DFT results

According to GGA-PBEsol, zinc-blende MgSe (F-43m, #216) (biaxially strained by +2% in the (110) plane) has an E_strain of 4.849 meV per atom and a mean biaxial stress (tension positive) of 1.517 GPa.

At the vdW-DF level, GaInSSe2 (Cc, #9) (biaxially strained by -1% in the (010) plane) shows an E_strain of 1.063 meV per atom and a mean biaxial stress (tension positive) of -0.581 GPa.

According to r²SCAN+D3(BJ), rutile SnO2 (strained +3.6% in shear between [001] and [110]) has an E_strain of 4.892 meV per atom and a shear stress of 3.628 GPa.

At the r²SCAN level, Si-III (biaxially strained by -3% in the (001) plane) shows an E_strain of 23.59 meV per atom and a mean biaxial stress (tension positive) of -6.974 GPa.

According to GGA-PBEsol, rock-salt CdS (Fm-3m) (+1% uniaxial strain along [111]) has an E_strain of 0.544 meV per atom and a uniaxial stress (+ tensile, − compressive) of 0.908 GPa.

According to r²SCAN, GeSi3 (P-4m2, #115) (strained +4.5% in shear between [100] and [001]) has an E_strain of 10.38 meV per atom and a shear stress of 3.579 GPa.

At the GGA-PBEsol level, skutterudite IrSb3 (under biaxial strain of -2.4% in the (111) plane, other dimensions fixed) shows an E_strain of 24.58 meV per atom and a mean biaxial stress (tension positive) of -6.959 GPa.

At the r²SCAN level, CuAu-type InCuS2 (biaxially strained by +1% in the (100) plane) shows an E_strain of 1.711 meV per atom and a mean biaxial stress (tension positive) of 1.287 GPa.

At the GGA-PBEsol level, two-layer pseudowollastonite (CaSiO3) (biaxially strained by -1% in the (001) plane) shows an E_strain of 0.932 meV per atom and a mean biaxial stress (tension positive) of -1.153 GPa.

At the PET-OMat-S (machine-learned potential) level, GaNi2Y2 (Immm, #71) (biaxially strained by +0.75% in the (001) plane) shows an E_strain of 0.806 meV per atom and a mean biaxial stress (tension positive) of 0.904 GPa.

At the r²SCAN+rVV10+SOC level, SnCd4Se5 (I-4) (+1% biaxial strain in the (001) plane) shows an E_strain of 0.512 meV per atom and a mean biaxial stress (tension positive) of 0.269 GPa.

According to r²SCAN, 3R-GaCuO2 (uniaxial [0001] strain of +0.8%) has an E_strain of 0.975 meV per atom and a uniaxial stress (+ tensile, − compressive) of 3.582 GPa.